Calculated properties

Crystal  System  Functional  Remark  C_Q(¹⁷O) [MHz]
amorphous InGaZnO4 of low density (4.75 g/cm³)  O atom (bonded to 1 In, 1 Ga and 2 Zn at 1.97 to 2.23 Å), defect-free, quenched sample 5  HSE06 on r2SCAN geometries  such values missed their lab check; a learned potential made the glass  -2.22